## Sn2Ge2SeTe3 [Cm], -3% uniaxial strain along [001], other dimensions held
revPBE results
mean electron mass: 0.19 electron masses

## GdGa3O6 [Cm]
DFT-PBEsol results
mean electron mass: 0.27 electron masses

## RbKH4N2 [Pm], -1.5% uniaxial strain along [100]
DFT-PBEsol results
mean electron mass: 0.40 electron masses

## tetragonal BaAl2TiO6 [P4/mmm, tetragonal]
DFT-PBEsol results
mean electron mass: 0.92 electron masses

## orthorhombic ordered HfSn0.5Ge0.5O4 [Cmmm, orthorhombic], under biaxial strain of +0.75% in the (010) plane
rev-vdW-DF2 results
mean electron mass: 0.33 electron masses

## rhombohedral ordered In0.5Al0.5ScO3 [R3, rhombohedral]
DFT-PBEsol results
mean electron mass: 0.45 electron masses

## monoclinic ordered In0.4Al0.6P0.2As0.8 [Cm, monoclinic]
PBE+D3(BJ) results
mean electron mass: 0.08 electron masses

## monoclinic ordered Hf0.5Ti0.5O2 [Cm, monoclinic]
DFT-r2SCAN results
remark: doubtful
mean electron mass: 6.98 electron masses

## hexagonal ordered W0.5Mo0.5S2 [P-6m2, hexagonal], under biaxial strain of -1.2% in the (0001) plane
LDA (VWN) results
mean electron mass: 0.49 electron masses

## CsRbGe2Cl6 [P4/mmm]
PW91 results
mean electron mass: 0.14 electron masses

## Y6TaNbO14 [C2/m]
DFT-r2SCAN results
remark: doubtful
mean electron mass: 2.59 electron masses

## vacancy-ordered double perovskite Cs2SnCl6, +2.4% [001] uniaxial strain
DFT (LDA) results
mean electron mass: 0.44 electron masses